When Ce-alloyed polar Pca2₁ Hf₀.₅Zr₀.₅O₂ with Ce on 3.12% of cation sites (zero pressure, one Zr₁₆Hf₁₅CeO₆₄ SQS) is calculated with r2SCAN+rVV10, the effective number of nearest neighbors of O is 3.4 and the mean bond distance of O to its bonded neighbours is 2.142 Å.
We ran optB88-vdW//rev-vdW-DF2 on cyclo[CCCH(O)CHCH]* on Mo(321) (remark: the same calculation in rev-vdW-DF2 missed its lab check) and found that its formation energy relative to H₂O(g), CH₄(g) and H₂(g) is 3.85 eV.
We ran ωB97M-V/C-PCM//B3LYP-D4 on the aqueous cleavage of the Hf-O bond of Hf(OH)3-OAl(OH)2(H2O) (a cluster model of doped or mixed HfO2) by H3PO4 (3 additional explicit water molecules, 1 M etchant, pathway in which the metal first binds the incoming group) (remark: this method missed its lab check; the change with temperature is unreliable; the metal has fewer neighbors than in many solids, so may react far more easily than its film; the metal may hold too few waters; ωB97M-V's barriers on metals are below measured ones; forms with a further bridge, which can be much lower, were left out) and found that its log10 of the Eyring rate constant per bond (s⁻¹) at 80 °C and 1 M etchant is -0.9 and its log10 of the Eyring rate constant per bond (s⁻¹) at 160 °C and 1 M etchant is 1.6.
We ran DFT (r2SCAN) on an O atom (bonded to 1 In and 3 Zn at 1.90 to 2.52 Å) in non-crystalline In–Ga–Zn oxide with [In]:[Ga]:[Zn] = 2:1:2 (sample 4, generated by quenching, no defect introduced) (remark: such values missed their lab check; a learned potential made the glass) and found that its nuclear quadrupole coupling constant C_Q of ¹⁷O is -2.79 MHz and its ηQ is 0.68.
When the reaction P-O + HF → P-F + H-O of one molecule with one P-O bond in phosphosilicate glass with one P to eight Si (modelled as Si32P4O74) (at one 1.59 Å bond picked for a low product, with the attacked P bonded to 4 O, and the leaving O to 2 P at an angle of 132° to the bond, before the molecule comes) is calculated with r2SCAN+rVV10 (remark: the glass is a bond-switching model), the atoms-in-molecules (AIM) charge on the P undergoing attack is 3.75 e and the Bader charge q(O) of the leaving atom is -1.55 e.
We ran DFT (r2SCAN) on the 24 Zn atoms in non-crystalline In–Ga–Zn oxide with [In]:[Ga]:[Zn] = 4:2:3 (sample 3, generated by quenching, no defect introduced) (remark: such values missed their lab check; a learned potential made the glass) and found that its overall mean magnitude of the ⁶⁷Zn NMR quadrupolar coupling C_Q is 23.9 MHz, its mean absolute ⁶⁷Zn C_Q of the 19 ZnO4 sites is 21.4 MHz and its mean absolute ⁶⁷Zn C_Q of the 3 ZnO5 sites is 21.8 MHz.
When a Ga atom (neighbours O at 1.82, 1.90, 1.99, 2.00 and 2.01 Å; nearest metal Ga at 2.89 Å; 2.43 Å from the defect) at interstitial H (charge +1; as a hydroxyl; nearest metals Ga at 2.4 Å, Ga at 2.5 Å, Ga at 2.6 Å, Ga at 2.6 Å and Ga at 2.7 Å) in amorphous Ga2O3 is calculated with LAK on r2SCAN geometries (remark: such values missed their lab check; a learned potential made the glass), the ⁷¹Ga quadrupolar coupling constant C_Q is -13.5 MHz and the ηQ is 0.42.
When an isolated slab with 8 metal-atom layers built from bulk ferroelectric Pca21 ZrO₂ in the (011) orientation (polar axis c, with 1 × (O²⁻ added on the positive face and O²⁻ taken off on the negative face) per 38 Å² cell) is calculated with PBEsol on r2SCAN+rVV10 geometries (remark: not checked against measurements), the energy of the parent bulk crystal relative to the bulk monoclinic (P21/c) phase is 52.3 meV per cation.
When the reaction WF₅(NH₂)(g) + e⁻ → WF₅(g) + NH₂⁻(g) is calculated with B2GP-PLYP-D3(BJ)//ωB97X-D3(BJ) (remark: not checked against measurements), the Eth (thermochemical, 0 K) is 2.79 eV.
When H at the Σ3 (111)[1-10] symmetric tilt grain boundary (coherent twin) in fcc Rh (interstitial, 1.33 solute atoms per nm²) is calculated with DFT (r2SCAN) (remark: the solute's site lies off the boundary plane), the shortest hydrogen-rhodium distance is 1.94 Å, the net Bader charge of the H solute atom is -0.12 e and the segregation-induced normal expansion of the grain boundary, relative to the undecorated boundary is 0.02 Å.
When the reaction Al(CH3CH(CH2)CH3)2(Me-amd)* → Al(CH3CH(CH2)CH3)(Me-amd)* + CH3CH(CH2)CH3* on Al-terminated RuAl(100) (Me-amd: N,N'-dimethylacetamidinate) is calculated with optB88-vdW//rev-vdW-DF2 (remark: this method puts whole depositions too far uphill), the energy of reaction with all species adsorbed separately is -0.37 eV.
When a vacancy of Si next to interstitial F in diamond cubic Si (Fd-3m) (net spin 1 μB at charge 0 and 2 μB at charge -1) is calculated with hybrid DFT (HSE06) (remark: the spin is unsure; such values missed their lab check), the Franck–Condon energy EFC in final charge state 0, from the ground-state geometry of initial charge state -1 is 0.17 eV, the SHR in charge state 0, from the geometry of charge state -1 is 14, the 1D effective phonon energy ħΩ, charge 0, 0/-1 CCD is 13 meV, the Franck–Condon energy EFC in final charge state -1, from the ground-state geometry of initial charge state 0 is 0.22 eV, the SHR in charge state -1, from the geometry of charge state 0 is 18 and the 1D effective phonon energy ħΩ, charge -1, 0/-1 CCD is 12 meV.
We ran r2SCAN+rVV10 on the reaction Ti* + 2 AlCl3(g) → [2 Al in Ti's place, with 2 Cl adsorbed]* + TiCl4(g) at a top Ti atom (originally bonded to 5 O) on bare anatase TiO₂(101) (periodic surface cell, 1.55 nm² in area) (remark: not checked against measurements) and found that its ΔE_rxn of the conversion is -3.54 eV.
When A15 Mo₃Pt (r2SCAN-relaxed structure) is calculated with r2SCAN + spin-orbit coupling (remark: the lattice has imaginary phonons at 295 K in one or more functionals), the areal ballistic conductance for transport normal to the (001) plane is 0.680 ×10¹⁵ S/m², the areal ballistic conductance for transport normal to the (110) plane is 0.738 ×10¹⁵ S/m² and the areal ballistic conductance for transport normal to the (111) plane is 0.773 ×10¹⁵ S/m².
We ran DFT (r2SCAN) on an In atom (bonded to 5 O; 3.21 Å from the defect) at interstitial H (charge +1; as a hydroxyl; nearest metals In at 2.6 Å, In at 2.7 Å, In at 2.8 Å, Ga at 3.0 Å and In at 3.2 Å) in non-crystalline In–Ga–Zn oxide with [In]:[Ga]:[Zn] = 10:1:1 (remark: such values missed their lab check, which had only other elements; a learned potential made the glass) and found that its ¹¹⁵In NQCC (C_Q) is -138 MHz and its ηQ is 0.45.
We ran PBE0-D3(BJ) on gaseous Os(PF3)3 (remark: a ground state's spin is unsure) and found that its singlet → triplet spin-state energy ΔE is 14.0 kJ mol⁻¹.